Simulation summary

At the r2SCAN meta-GGA level, Sr2RuAgN [#123] shows an avg. Bader vol. (Sr) of 19.0 Å^3, an avg. Bader vol. (Ru) of 26.9 Å^3, an avg. Bader vol. (Ag) of 33.2 Å^3 and an avg. Bader vol. (N) of 13.4 Å^3.
According to r2SCAN+U, Ca2VO4 [#14] has an electron band mass of 9.60 m_e.
According to r2SCAN meta-GGA, Zr5Fe4Cu [#123] has a plasma frequency of 3.56 eV, a v_F,rms of 3.32 ×10⁵ m/s, a λ × ρ_0 of 14.5 ×10⁻¹⁶ Ω m², a minimum plasma frequency of 2.17 eV, a maximum plasma frequency of 4.09 eV and a ρλ product along the best axis of 10.8 ×10⁻¹⁶ Ω m².
At the r2SCAN meta-GGA level, CrFeNi3 [#12] shows an avg. Bader vol. (Cr) of 10.6 Å^3, an avg. Bader vol. (Fe) of 10.5 Å^3 and an avg. Bader vol. (Ni) of 11.8 Å^3.
At the r2SCAN meta-GGA level, BaNiCuGa [#160] shows an EFG tensor eigenvalue V_zz for Ba of -17.6 ×10²¹ V/m², a η_Q(Ba) of 0.00, a Ba quadrupolar coupling constant C_Q (absolute value) of 101 MHz, a max. NQR freq. (Ba) of 50.3 MHz, an EFG tensor eigenvalue V_zz for Ni of 4.92 ×10²¹ V/m² and a η_Q(Ni) of 0.00.
According to r2SCAN+rVV10, TaS3 [#11] has an electron band mass of 0.73 m_e.
According to r2SCAN meta-GGA, ordered YIn1.5Ga1.5 [#47] has a shear modulus of 33.1 GPa, an E of 85.2 GPa, a Poisson's ratio of 0.29, a crystallographic density D_x of 6.94 g/cm³, a bulk modulus B of 66.4 GPa and a universal elastic anisotropy (A_U) of 0.04.
According to r2SCAN meta-GGA, Pd2Pt3Au [#12] has an electron occupation of the 4d subshell per palladium atom of 9.3, an occupied Pd 4d band center relative to the Fermi level of -2.42 eV, an electron occupation of the 5d subshell per platinum atom of 8.9, an occupied Pt 5d band center relative to the Fermi level of -3.14 eV, an electron occupation of the 5d subshell per gold atom of 9.7 and an occupied Au 5d band center relative to the Fermi level of -4.14 eV.
At the r2SCAN meta-GGA level, BaPd6As2 [#123] shows an avg. Bader vol. (Ba) of 26.5 Å^3, an avg. Bader vol. (Pd) of 16.9 Å^3 and an avg. Bader vol. (As) of 21.7 Å^3.
According to r2SCAN meta-GGA, LaRu2RhGa4 [#166] has a formation energy per atom of -0.5 eV atom⁻¹.
According to HSE06 hybrid DFT, Cr2(PO4)3 [R-3] has a calculated band-gap energy of 0.6 eV.
At the r2SCAN meta-GGA level, Pd4AgSb [#12] shows a σ_abs/V for a small spherical nanoparticle in water at λ = 400–700 nm of 21 μm²/μm³ and a σ_abs/V for a small spherical nanoparticle in water at λ = 700–1350 nm of 4.7 μm²/μm³.